Simulation summary

CsRbOsO2F4 [Cm], -1.5% biaxial strain in the (001) plane; r²SCAN; maximum first-shell bond length around cesium: 3.376 Å; perpendicular strain ε⊥ along the (001) normal: 1.606 %
orthorhombic Cs2Cu2Cl2IBr [Amm2, orthorhombic], uniaxial strain ∥ [001]: +1.5%; HSE; maximum first-shell bond length around cesium: 3.520 Å; average Poisson strain: -0.504 %
orthorhombic Cs2PtCl2Br2 [Pmm2, orthorhombic], -3% isotropic strain within the (001) plane; r²SCAN; maximum first-shell bond length around cesium: 3.685 Å; perpendicular strain ε⊥ along the (001) normal: 2.285 %
monoclinic Cs3RbLi2P2 [Pm, monoclinic], uniaxial strain ∥ [100]: +1.5%; r²SCAN; maximum first-shell bond length around cesium: 4.499 Å; average Poisson strain: -0.595 %
monoclinic Cs2SiS3 [C2/m, monoclinic], uniaxial strain ∥ [010]: -2.25%; r²SCAN; maximum first-shell bond length around cesium: 3.915 Å; average Poisson strain: 0.462 %
monoclinic CsAlS2 [C2/c, monoclinic], uniaxial strain ∥ [010]: +1.6%; r²SCAN; maximum first-shell bond length around cesium: 3.797 Å; average Poisson strain: -0.382 %
Cs3H2F [Immm]; r²SCAN; maximum first-shell bond length around cesium: 3.193 Å
triclinic Cs2Ga2BrCl5 [P1, triclinic], -1% isotropic strain within the (001) plane; GGA-PBEsol; maximum first-shell bond length around cesium: 3.826 Å; perpendicular strain ε⊥ along the (001) normal: 0.095 %
Cs2AuCl [Cmcm], -1.2% biaxial strain in the (001) plane; HSE; maximum first-shell bond length around cesium: 3.657 Å; perpendicular strain ε⊥ along the (001) normal: 1.149 %
orthorhombic Cs3Au2I [Immm, orthorhombic], uniaxial strain ∥ [001]: -1%; HSE; maximum first-shell bond length around cesium: 3.866 Å; average Poisson strain: 0.327 %
orthorhombic CsAlSeS [Ama2, orthorhombic], uniaxial strain ∥ [001]: +0.5%; r²SCAN; maximum first-shell bond length around cesium: 4.364 Å; average Poisson strain: -0.129 %
triclinic Cs3CuF6 [P-1, triclinic]; HSE; maximum first-shell bond length around cesium: 3.361 Å
orthorhombic CsH2I [Pmmn, orthorhombic], +0.8% isotropic strain within the (001) plane; r²SCAN; maximum first-shell bond length around cesium: 4.206 Å; perpendicular strain ε⊥ along the (001) normal: -0.617 %
orthorhombic CsInBr3 [Imm2, orthorhombic], -3% isotropic strain within the (001) plane; r²SCAN; maximum first-shell bond length around cesium: 3.860 Å; perpendicular strain ε⊥ along the (001) normal: 1.598 %
triclinic Cs3RbAs4H4 [P1, triclinic]; HSE; maximum first-shell bond length around cesium: 3.137 Å
monoclinic CsBeBrCl2 [Cc, monoclinic], uniaxial strain ∥ [100]: +2.4%; r²SCAN; maximum first-shell bond length around cesium: 3.690 Å; average Poisson strain: -0.229 %